Simulation summary

Formula	Symmetry	Case	Theory	Remark	Result
amorphous InGaZnO4 with a surface OH density of 6.9 nm⁻²	-	band of the Ga-O stretch of OH bonded to Ga (the higher in wavenumber of 2 such; one mode per cell) at the reacting site before the step O-H* + O-ZnEt* → (O)2Zn* + C2H6 (earlier: ZnEt2 binds at O-H and loses Et as C2H6), A_cell = 1.2 nm²	r2SCAN+rVV10	not checked against measurements; one small patch, and a learned potential made the glass	IR band intensity per simulation cell (electric field along the surface normal) 14 km/mol
α-cristobalite SiO2(101) surface with 4.9 single silanol groups/nm²	-	reaction O-Al(OH)(OiPr)* + H2O → O-Al(OH)2* + iPrOH (co-reactant's ligand exchange; following O-H* + AlMe2(OiPr) → O-AlMe(OiPr)* + CH4 and then O-AlMe(OiPr)* + H2O → O-Al(OH)(OiPr)* + CH4; the grafted Al is bonded to one O and one OH of the surface), lateral cell size 1.63 nm²	HSE06-D3(BJ)//r2SCAN+rVV10 with a ωB97M-V cluster correction	r2SCAN+rVV10 missed its lab check on barriers	intrinsic activation energy (adsorbed state to transition state) 0.42 eV; saddle-point energy relative to the reactant asymptote -0.49 eV; reverse activation barrier Ea,r with respect to the adsorbed products 0.23 eV; largest energy rise from any state to any later state along the reaction coordinate, including product desorption 1.09 eV
adsorbed H atom on δ-phase Ni2Si(100) (setting b < a < c) with Ni termination and a precoverage of 5.7 I per nm²	-	lateral cell area: 1.05 nm²	rev-vdW-DF2	-	shortest adsorbate-to-substrate H–Ni bond distance 1.61 Å
InSb (F-43m) with Zn on 3.12% of the In sites (4.5×10²⁰ cm⁻³)	-	periodic array of neutral dopants, at the undoped r2SCAN+rVV10 lattice, no spin-orbit coupling	TASK on r2SCAN geometries	not checked against measurements	band velocity at the Fermi surface normalized to the undoped band's (corrected for the dopant array's band folding) 0.99; unfolded spectral weight at the Fermi level 99 %; projection of the band onto Zn atoms at the Fermi surface 1.0 %; Fermi-surface band character from the original atom on the dopant site, before substitution 0.6 %
amorphous In-Ga-Zn oxide (In:Ga:Zn = 1:3:2)	-	In atom (with a share of the trapped electrons; neighbours O at 2.08, 2.16, 2.24 and 2.35 Å; nearest metal Ga at 2.70 Å; 2.13 Å from the defect) at an O vacancy with one H 3.8 Å away (charge -1; as H on metal; the missing O was bonded to 3 Ga; the metals nearest to the vacant site are Ga at 1.4 Å, In at 2.1 Å, Zn at 2.4 Å, Ga at 3.3 Å and Ga at 3.4 Å)	r2SCAN ΔSCF	not checked against measurements; a learned potential made the glass; metals trap two of the electrons, and in HSE06 such forms are almost never as stable as charge +1; without the cell's charged background, about 0.2 eV higher per unit of positive charge	In 3d core-level shift (CLS) from the mean In binding energy in the pristine film -0.23 eV
ZrCl4 adsorbed on Si(111), with one OH on each top Si atom	-	coverage 0.87 per nm², intact	r2SCAN+rVV10	not checked against measurements; an idealized termination; at best metastable, as a reacted form is lower in r2SCAN+rVV10	ΔE_ads (negative means binding) -1.14 eV
tetragonal tungsten disilicide	I4/mmm	brittle cleavage parallel to the (111) crystallographic plane, C11b-type structure, split across a 0.37 Å interlayer gap, exposing silicon on each face	r2SCAN	-	traction at a rigid opening displacement of 0.15 Å 22.0 GPa; traction at a rigid opening displacement of 0.3 Å 34.2 GPa; traction at a rigid opening displacement of 0.45 Å 39.9 GPa; traction at a rigid opening displacement of 0.6 Å 41.3 GPa; traction at a rigid opening displacement of 0.8 Å 38.9 GPa; traction at a rigid opening displacement of 1.05 Å 32.6 GPa
orthorhombic hafnium oxide	Pca2_1	yttrium–tantalum defect pair (YHf–TaHf), charge -1, spin 1/2, about C1 symmetry, nucleus: Hf with 7 O at 1.99 to 2.25 Å, 3.93 Å from the atom with the most spin	HSE06	hardly checked against measurements for such a metal; the electron may be partly the host's own; the isotropic part lacks core polarization	Hf-177 isotropic HFCC 7.81 MHz; ¹⁷⁷Hf dipolar HFC A_dip (A∥ = A_iso + 2A_dip) 0.52 MHz
w-aluminum nitride	-	lithium–gallium defect pair (LiAl–GaAl), charge -1, spin 1/2, about Cs symmetry, nucleus: Al with 4 N at 1.87 to 1.91 Å, 1.88 Å from the atom with the most spin, mean of 2 alike	r2SCAN on HSE06 geometries	the isotropic part lacks core polarization	isotropic component of the aluminum-27 hyperfine interaction -26.2 MHz; axial part b of the aluminum-27 hyperfine interaction (A∥ = A_iso + 2b) 0.78 MHz
amorphous InGaO_x (In/Ga = 1/5)	-	In atom (bonded to 6 O; 2.67 Å from the defect) at interstitial H (charge -1; as a hydroxyl; nearest metals Ga at 2.2 Å, Ga at 2.4 Å, In at 2.7 Å, In at 3.0 Å and Ga at 3.2 Å)	HSE06 on r2SCAN geometries	such values missed their lab check, which had only other elements; a learned potential made the glass; metals trap two of the electrons, and in HSE06 such forms are almost never as stable as charge +1; includes a lasting rearrangement of the glass	¹¹⁵In quadrupole coupling C_Q (eQV_zz/h) 182 MHz
H interstitial in amorphous In-Si-O (In:Si = 5:1)	-	site mean	r2SCAN	a learned potential made the glass; not checked against measurements; the RPA puts such levels lower in energy	Ec − E(+1/-1) (q = -1: hydride only) -1.20 eV
clean (111) surface of rhodium	-	O atom (bonded to C; one of 3 alike) of intact adsorbed Co(CO)3(NO), θ = 1.01 nm⁻²	r2SCAN ΔSCF on r2SCAN+rVV10 geometries	not checked against measurements; at best metastable, as a reacted form is lower	O 1s BE shift (after adding the work function of the surface without adsorbates, reference: O attached to C in Co(CO)3(NO) vapor) -3.67 eV; O 1s BE shift, initial-state part (adsorbate-free surface WF added, reference: O bonded to C in gas-phase Co(CO)3(NO)) -0.73 eV; O 1s BE shift due to final-state effects, referenced to O bound to C in Co(CO)3(NO) vapor (WF of the adsorbate-free surface added to the BE) -2.94 eV
post-reaction complex for the gas-phase ligand metathesis Zr(CH3)2F2 + Al(CH3)3 → Zr(CH3)3F + Al(CH3)2F	-	spin singlet	r2SCAN-D4//ωB97X-D3(BJ)	not checked against measurements	enthalpy relative to the separated reactants at 298 K -107.8 kJ/mol
oxidation of the Ge–Si bond in Ge(OH)3-SiH3 (a cluster model of SiGe) by aqueous H2O2 in the presence of NH3	-	stepwise oxidation mechanism, with 3 additional explicit waters, etchant as a preformed complex at 1 M	ωB97M-V/C-PCM//B3LYP-D4	this method missed its lab check	free energy of the pre-reaction complex with respect to the isolated reactants at 25 °C 19.2 kJ/mol; Gibbs free energy change at 25 °C from the separated reactants to transition state 1 (Si-O bond-forming step) 38.7 kJ/mol; free energy at 25 °C of the 1st intermediate, before bond scission, taking the separated reactants as zero 23.1 kJ/mol; G_rel of Int2 (bond cleaved without replacement, T = 25 °C, isolated reactants as zero) -35.7 kJ/mol; Gibbs energy of the third transition state relative to the separated reactants (Ge-O forms, O-O breaks and 2 H transfers, 25 °C) 30.5 kJ/mol; G(product complex) − G(separated reactants) at 25 °C -439.2 kJ/mol
NiSi(010) surface step SiCl3F(ad) → SiCl3(ad) + F(ad) (Ni/Si-terminated, cell edges b < a < c)	-	-	harmonic transition-state theory on RPBE//rev-vdW-DF2	only an estimate, as no saddle converged	log10(k_rev/s⁻¹) at 300 °C, per site at unit coverages 0.2; log10 of the reactive sticking coefficient at 300 °C -13.0
cubic trimolybdenum silicide	Pm-3n	Be solute, Δμi ≤ 0 and vacancy E_f ≥ 0 as the only bounds on the rich limits, no limits from other compounds	r2SCAN	this method missed its lab check; this route is in doubt	equilibrium activation energy Q for diffusion via Mo vacancies in the Mo-rich limit, measured from its lowest-energy site 5.59 eV; Si-rich equilibrium activation enthalpy of diffusion via V_Mo, with its most stable site as the zero of energy 3.39 eV